Q: What does MACE-MPA-0 (machine-learned potential) give for platinum-site palladium in LaPt₄Ag (F-43m) (1 in 16)?
A: The substitution energy is 0.2 eV.

Q: What does PET-OMat-S (machine-learned potential) give for Cr₃MoB₄ (Cm)?
A: The average volume per atom is 9 Å3/atom.

Task: estimate the PBEsol result for oxygen-site bromine (5-fold site) in lanthanum vanadite (Pnma) (1 in 24) (remark: not the ground state).
Answer: substitution energy 6.0 eV

Task: estimate the r²SCAN+D3(BJ) result for Rh₄Zn₃Sb (I4/mmm).
Answer: average DOS within approximately ±0.2 eV of the Fermi level 0.194 states/eV per atom

Q: What does DD-r²SCANH give for silicon-site gallium (site 2 of 5) in GeSi₅ (P-6m2) (1 in 40)?
A: The calculated gap between the highest occupied and lowest unoccupied levels is 0.000 eV.

Task: estimate the mBEEF result for the (110) surface of HfTi3Si4 (Pmc21) (8.3 Å film) (remark: doubtful: it includes the strain energy of another functional's geometry).
Answer: E_surf 2.2 J/m2

Task: estimate the r2SCAN result for the (001) surface of Ca2W2N5 (C2/m) (5.7 Å film).
Answer: ⟨d_NN⟩ 1.990 Å, slab thickness between the outermost nuclei 4.376 Å and minimum interatomic distance 1.754 Å

Q: What does r²SCAN+D3(BJ) give for Cs₂PtCl₂Br₂ (Pmm2)?
A: The average volume per atom is 38 Å3/atom.

Q: What does r2SCAN give for a neutral vacancy on the oxygen sublattice (5-fold site) in Ba₂LuBiO₆ (C2/m) (30-atom cell, from the pure elements)?
A: The energy of formation is 3.0 eV.

Q: What does HSE06 give for the (001) surface of Y2GeAs (Cmcm) (7.9 Å film)?
A: The calculated VBM–CBM gap is 0.0 eV.

Q: What does HSE06 give for CuGeSiP₃ (Cm) (remark: doubtful: it includes the strain energy of another functional's geometry)?
A: The heat of formation is -0.2 eV/atom.

Task: estimate the HSE12+SOC result for the (110) surface of Al2AsBi (I-42d) (6.4 Å film).
Answer: VBM depth below vacuum 5.1 eV

Task: estimate the r2SCAN result for the (110) facet of CdSnBi₂ (I-42d) (7.1 Å film).
Answer: VBM depth below vacuum 4.4 eV

Task: estimate the PBEsol result for Sc8P2TeSeS4 (C2/m).
Answer: average volume per atom 19 Å3/atom

Q: What does vdW-DF2 give for a (110) film of NbO (about 10 Å thick, with Ta for the outermost Nb)?
A: The electron work function is 3.4 eV.

Q: What does r2SCAN give for a neutral magnesium antisite on the indium site in Mg₉In₂Al (P4/mmm) (48-atom cell, from the pure elements)?
A: The energy of formation is 0.6 eV.

Task: estimate the r2SCAN result for a neutral native nitrogen interstitial in YScN₂ (R3m) (48-atom cell).
Answer: maximum atomic displacement in the host lattice 0.627 Å

Task: estimate the MACE-MPA-0 (machine-learned potential) result for a neutral vacancy on the selenium sublattice (next to 2 Hf and 1 Ta) in a sheet of HfZrTa₂Se₈ (36-atom cell, from the pure elements).
Answer: energy of formation 2.6 eV

Q: What does r2SCAN give for the (010) facet of Sc₃GeTe₂ (C2/c) (6.0 Å film)?
A: The electron work function is 3.6 eV.

Q: What does MACE-MPA-0 (machine-learned potential) give for FeCo6Ni2 (C2/m)?
A: The average volume per atom is 11 Å3/atom.

Task: estimate the PBEsol result for fluorine-site oxygen (site 6 of 6) in a sheet of CuV₂F₁₂ (8.33% O) (remark: doubtful).
Answer: VBM depth below vacuum 8.5 eV

Task: estimate the r2SCAN result for BaTeS₃ (Pnma).
Answer: median of the optical transition energies 4.765 eV

Q: What does BLYP give for a (110) film of YScCu (about 12 Å thick (on the ordered crystal's own axes), with Pd for the outermost Cu) (remark: doubtful)?
A: The electron work function is 2.2 eV.

Q: What does LDA give for Mn₂Ga₃ (P4/m)?
A: The average DOS within approximately ±0.4 eV of the Fermi level is 0.627 states/eV per atom, the near-E_F spin polarization is -16.23 % and the largest local spin magnetic moment μ_spin is 2.474 μ_B.

Task: estimate the PBEsol result for LiRhSe₂ (P-3m1).
Answer: Debye temperature from elastic constants 303.4 K

Task: estimate the HISS result for the (100) facet of TbRu₂P₂ (I4/mmm) (4.0 Å film) (remark: doubtful).
Answer: net magnetization 1.2 μ_B/atom

Q: What does v2-sregTM give for MnRuBi₂P₂ (Pm)?
A: The net magnetization is 0.5 μ_B/atom.

Q: What does PBEsol give for a neutral vacancy on the platinum sublattice in Pt₂NiGa (P4/mmm) (32-atom cell)?
A: The average DOS within approximately ±0.4 eV of the Fermi level is 0.874 states/eV per atom.

Q: What does LDA give for silicon-site tin in Sr₃Al₂Si₂ (Immm) (25% Sn)?
A: The average DOS within approximately ±0.4 eV of the Fermi level is 0.372 states/eV per atom.

Q: What does PBEsol give for niobium-site rhenium in Nb₃Te (Pm-3n) (1 in 24)?
A: The substitution energy is 1.3 eV.

Task: estimate the r2SCAN result for Cr₁₅Sb (Immm) (close pair).
Answer: average DOS within approximately ±0.4 eV of the Fermi level 0.764 states/eV per atom and binding energy E_b of the defect pair (negative for attraction) 0.828 eV

Q: What does LDA give for rubidium-site barium (6-fold site) in Rb₃RhH₆ (Fm-3m) (1 in 12) (remark: doubtful: it includes the strain energy of another functional's geometry)?
A: The substitution energy is 0.9 eV.